Simulation summary

| crystal | symmetry | system | functional | result |
|---|---|---|---|---|
| orthorhombic Ca2MgTeS2 | Immm, orthorhombic | - | r²SCAN+D3(BJ) | E_f -1.96 eV/atom |
| trigonal In4Ga4P3As5 | P3m1, trigonal | Al_Ga center (site 3 of 4), 1 out of 12 | r2SCAN | ΔE_sub -0.38 eV |
| tetragonal Hf4TiCN4 | I4/m, tetragonal | N_i^{0} center, 30-atom simulation cell, with respect to the elemental phases | PBEsol | ΔEf 2.67 eV |
| hexagonal Hf3Ti2In3 | P6_3/mcm, hexagonal | Mg_In center, x_Mg = 16.7% | r2SCAN | density of states within about 0.4 eV of the Fermi energy 1.095 states/eV per atom |
| orthorhombic LaPtGa2 | Cmcm, orthorhombic | - | MACE-MPA-0 (machine-learned potential) | shear modulus (VRH average) 31.01 GPa; aggregate Young's modulus Y (VRH) 82.44 GPa; VRH Poisson's ratio 0.329; isotropic aggregate VP 3.666 km/s; polycrystalline transverse sound velocity 1.849 km/s; Debye temperature derived from elastic moduli 221.4 K |
| rhombohedral Ir4Rh | R-3m, rhombohedral | (10-11) facet, 4.7 Å thick | mBEEF | calculated band gap 0.00 eV |
| rhombohedral CoSnF6 | R-3, rhombohedral | - | r2SCAN | maximum local spin moment 2.708 Bohr magnetons |
| tetragonal FeRh3Al2 | P4/mmm, tetragonal | Mn_Fe center, 1 out of 4 | r²SCAN+rVV10 | ΔE_sub -0.76 eV |